| Compound | Case | Functional | Remark | Result |
|---|---|---|---|---|
| amorphous In2O3 | O atom (bonded to 3 In; 3.35 Å from the defect) at an O vacancy (charge +2; the missing O was bonded to 3 In; nearest metals In at 2.2 Å, In at 2.6 Å, In at 2.7 Å, In at 3.4 Å and In at 3.7 Å) | r2SCAN | not checked against measurements; a learned potential made the glass; includes a lasting rearrangement of the glass; without the cell's charged background, about 0.2 eV higher per unit of positive charge; with the core hole its sign may differ | O 1s binding energy shift without final-state effects, relative to the O average in the defect-free film 0.13 eV; initial-state contribution to the O 1s binding energy shift, referenced to the same atom with no defect present 0.28 eV |
| suspended 4-cation-layer-thick TiO<sub>2</sub> membrane cut parallel to the (101) plane of anatase (I41/amd) | cell: 2×1, cell area: 39 Å², H<sub>2</sub>O uptake: 4 per face per cell | PBEsol on r2SCAN+rVV10 geometries | not checked against measurements; some molecules are loosely bound and turn easily; sensitive to the arrangement of H | magnitude of the vacuum-level step across the film 0.01 eV |
| InGaZnO<sub>4</sub> in a low-density amorphous state at 5.53 g/cm³ | Ga atom (bonded to 5 O at 1.85 to 2.23 Å), defect-free, melt-quenched sample 8 | r2SCAN with semicore states | such values missed their lab check; a learned potential made the glass | C_Q(⁷¹Ga) -15.7 MHz |
| the gas-phase dissociative ionization e⁻ + CoCl2 → CoCl + Cl⁺ + 2 e⁻ | - | CCSD(T)//ωB97X-D3(BJ) | not checked against measurements; spin-contaminated | thermochemical threshold at 0 K 17.33 eV |
| wurtzite Al0.67Sc0.33N with La on 16.7% of the cation sites | stress-free, one quasi-random Al24Sc16La8N48 cell | r2SCAN+rVV10 | - | average volume per cation 26.08 Å³; lattice constant ratio (c/a) 1.510; ⟨u⟩ 0.3998 |
| gas-phase reaction Hf(nPr)4 → HfH(nPr)3 + propene | - | ωB97M-V//PBE0-D3(BJ) | not checked against measurements | ΔH<sub>rxn</sub> at 298 K 117.7 kJ/mol; Δ<sub>r</sub>G (298 K, 1 bar) 65 kJ/mol; Δ<sub>r</sub>G (500 K, 1 bar) 26 kJ/mol; Δ<sub>r</sub>G (700 K, 1 bar) -13 kJ/mol |
| antipolar Pbca-ZrO<sub>2</sub> with 3.12% O-site vacancies that are not charge-compensated | Zr<sub>32</sub>O<sub>62</sub> cell at its equilibrium lattice parameters | r2SCAN+rVV10 | - | Zr effective coordination number 6.6; average bond distance of Zr to its bonded neighbors 2.146 Å; O effective coordination number 3.4; average bond distance of O to its bonded neighbors 2.144 Å |
| atomic I adlayer on Ir(111) | supercell area of 1.03 nm² | optB88-vdW//rev-vdW-DF2 | - | ΔE<sub>f</sub> per adsorbate at 6.8 nm^-2 vs. I2(g), mean -1.60 eV; ΔE<sub>f</sub> per adsorbate at 7.8 nm^-2 vs. I2(g), mean -1.45 eV; ΔE<sub>f</sub> per adsorbate at 8.7 nm^-2 vs. I2(g), mean -1.19 eV |
| clean monoclinic ZrO<sub>2</sub>(-111) surface | surface Zr atom (bonded to 6 O, and to N of the adsorbate; 1.2 Å below the adsorbate-free surface's top heavy atom) beside reacted trisilylamine (split into SiH3 (on O) and H6NSi2 (on Zr)), areal coverage of 0.75 per square nanometer | HSE06 ΔSCF on r2SCAN+rVV10 geometries | its lab check passed, but had no case like this; its calibration, in a metal, may not carry over; other products may be lower; less sure for a transition metal in a compound | Zr 3d5/2 XPS binding energy referred to the vacuum level of the surface before adsorption and calibrated to a single measured peak 186.47 eV |
| rearranged form of bare β-Ga2O3(010), after replacing 0.7 O per nm² by S | 1.37 nm² supercell | r2SCAN+rVV10 | - | mean net atomic charge (Bader) of added S with 2 Ga neighbors -0.86 e; d_S-Ga (avg.), added S bound to 2 Ga 2.231 Å |
| 180° ferroelectric domain wall lying in the (21-30) plane of wurtzite AlP | IDB* structure, kink-kink separation 2.5 cells, kink-mediated wall motion using the existing kinks | r2SCAN+rVV10 | this method missed its lab check | excess thickness due to the domain wall 7 pm |
| Al<sub>2</sub>SiO<sub>5</sub> glass | reaction Si-O + HF → Si-F + H-O of one molecule with one Si-O bond, avg. over 2 typical bond sites | rev-vdW-DF2 on r2SCAN+rVV10 geometries | barely checked against measurements; a learned potential made the glass; probably about 0.2 eV too low, to judge by coupled cluster on molecules; the search is unsure in glasses with a metal; the molecule may have easier ways to react; at some sites it includes a lasting rearrangement of the glass | saddle-point energy (isolated molecule + pristine glass taken as zero) 0.98 eV |
| Si–Si bond scission by OH⁻ in water for the silicon model cluster SiF<sub>3</sub>–SiH<sub>3</sub> | explicit solvation by 3 further H2O, 1 mol dm⁻³ etchant, by an associative mechanism | r2SCAN-D4/SMD//B3LYP-D4 | this method missed its lab check; no saddle was found, so a constrained structure stands in for it | Gibbs free energy of the first transition state (Si-O bond formation) relative to the separated reactants at 25 °C 37.4 kJ/mol |
| additional H atom in a-Ti<sub>42</sub>Si<sub>8</sub>N<sub>50</sub> | in one cell, at the highest saddle of the easiest endless path, with nearby atoms N 1.51, Ti 1.88, Si 1.94 Å away, without zero-point energy | PBEsol on rescaled r2SCAN geometries | not checked against measurements; the glass itself settled at a site, which makes this unsure; for H in metallic glasses such barriers are mostly above the measured ones; a learned potential made the glass | E<sub>a</sub> for diffusion 1.40 eV |
| complex of one oxygen vacancy and 2 hydrogen atoms near the a-Al<sub>2</sub>O<sub>3</sub>/a-InGaZnO<sub>4</sub> interface | a-Al<sub>2</sub>O<sub>3</sub> side of interface 1, d = 2.0 Å | r2SCAN | one site in one model; a lower structure may be missing; the passivant doesn't stay bonded at the defect; includes a wider rearrangement of the stack; an unsure charge correction; its depth differs with its charge; not checked against measurements | energy required to remove 2 H as free atoms, with E<sub>F</sub> at the VBM of amorphous InGaZnO<sub>4</sub> 8.45 eV; E<sub>b</sub> relative to 2 free H atoms (positive if bound), E<sub>F</sub> at midgap of a-InGaZnO<sub>4</sub> 6.94 eV; −ΔE for the capture of 2 free H atoms, E<sub>F</sub> at the CBM of a-InGaZnO<sub>4</sub> 5.43 eV |
| clean TiN(100) versus amorphous SiO<sub>2</sub> with a surface OH density of 4.1 per nm² | initial uptake of MoCl5 after the inhibitor benzotriazole (100 Pa; a layer with a one-molecule gap in each cell wherever it stays), P<sub>prec</sub> = 10 Pa | transition-state theory on optB88-vdW//r2SCAN+rVV10 (no better than guessing on published processes) | r2SCAN+rVV10 missed its lab check on sticking probabilities; first steps on ideal surfaces, not a film's selectivity; one patch of a glass that a learned potential made; the limits are for a further step that takes 1 s or no time; the slab has a lower form; this approach missed its lab check on selectivity; uptake on SiO2 may be too low; uptake on TiN(100) is rough | lower bound on log10 of the TiN(100):SiO<sub>2</sub> uptake-rate ratio at 400 °C -8.5; log10(r_TiN(100)/r_SiO<sub>2</sub>) upper bound (400 °C) -6.4 |